hybrid DFT (HSE06) gives the neutral O interstitial (O_i) in orthorhombic SrScAgSeTe2 (Cmcm, #63) (36-atom supercell, elemental reference states) (remark: doubtful: it includes the strain energy of another functional's geometry) an E_f of -1.63 eV.
DFT (PBEsol) gives a (11-20) slab of trigonal SrIrGaO6 (P312, #149) (thickness t = 7.7 Å) a surface energy γ of 0.77 J/m^2.
hybrid DFT (HSE06) gives a (1 1 1) slab of Cu3Au-type TiIr3 (thickness t = 4.4 Å) a theoretical band gap of 0.00 eV.
rev-vdW-DF2 predicts that a (1 1 0) slab of orthorhombic Lu2ZrO5 (Cmcm, #63) (thickness t = 7.6 Å) has a conduction band minimum below the vacuum level of 2.26 eV.
HISS predicts that substitutional Rh (Rh_Ti) (11-fold site) in hexagonal titanium (P6/mmm, #191) (1 out of 36) has a DOS within ~0.4 eV of E_F of 0.530 states/eV per atom.
MACE-MPA-0 (machine-learned potential) predicts that a neutral Al vacancy (V_Al) (next to 9 Al and 2 Ru) in orthorhombic RuRhAl12 (Amm2, #38) (28-atom supercell, elemental reference states) has an E_f of 1.16 eV.
r2SCAN+rVV10 gives 1T-palladium diselenide (remark: doubtful: it includes the strain energy of another functional's geometry) an enthalpy of formation of -0.33 eV per atom.
hybrid DFT (HSE06) gives lanarkite (Pb2SO5) a hole effective mass m_h* harmonically averaged over directions of 1.564 m0.